Computed values

Mo2NbO8Ti in Immm was studied in DFT (r2SCAN), where its density of states within about 0.4 eV of the Fermi level equals 0.406 states/eV per atom.